Computed values

Crystal & System & Functional & Remark & Result \\
\hline
Al(CH3)2Cl* → Al(CH3)Cl* + CH3* on F-precovered, Al-terminated Al3Ti(110) (15.0 F/nm²) & periodic surface cell of 1.4 square nanometres & r2SCAN+rVV10//rev-vdW-DF2 & the same calculation in rev-vdW-DF2 missed its lab check on clean surfaces' barriers; the surface itself rearranges; the layer rearranges into a higher form than its reference, and a lower one may exist; the layer has a lower arrangement that the search missed; the barrier may be too high, as the path starts above the reactants' lowest state; may include a further rebuilding of the surface & activation barrier from the adsorbed reactant 1.42 eV \\
CH3C(CH2)NH2(ads) → CH2C(CH2)NH2(ads) + H(ads) on Al/Cu-terminated η2-CuAl(001) in the b < c < a axis setting & - & optB88-vdW//rev-vdW-DF2 & the same calculation in rev-vdW-DF2 missed its lab check & activation barrier from the adsorbed reactant 1.39 eV; energy of the transition state relative to the gas-phase reactant -0.71 eV \\